Simulation summary

orthorhombic MgZn2Te3 in Cmc21, no. 36 by PBEsol → formation energy per atom -0.53 eV/atom
monoclinic Cd2Pb2PSb3 in C2, no. 5 by TM → formation energy per atom 0.21 eV/atom